Calculated properties

1. unsupported (100) nanosheet comprising 6 cationic layers of antipolar Pbca-HfO2, hkl in the 10.0 × 5.2 × 5.0 Å cell setting, 4 H2O/26 Å² adsorbed on each face: r2SCAN+rVV10 (remark: not checked against measurements; some molecules are loosely bound and turn easily; sensitive to the arrangement of H) absolute electrostatic potential energy difference between the vacuum regions on either side of the slab 0.01 eV, ionisation energy minus that of the adsorbate-free film (taken from the bulk valence band edge, mean of both sides) -0.03 eV